Computed values

When the gas-phase dissociation Fe(CO)3(CNMe)⁻ → Fe(CO)3⁻ + CNMe (CNMe: methyl isocyanide) is calculated with ωB97M-V//ωB97X-D3(BJ) (remark: not checked against measurements; a ground state's spin is unsure), the energy change on dissociation at 0 K is 1.49 eV. When the gas-phase dissociation Zn(OiPr)2⁺ → Zn(OiPr) + OiPr⁺ (rearranged) is calculated with ωB97M-V//ωB97X-D3(BJ) (remark: not checked against measurements), the energy change on dissociation at 0 K is 0.18 eV.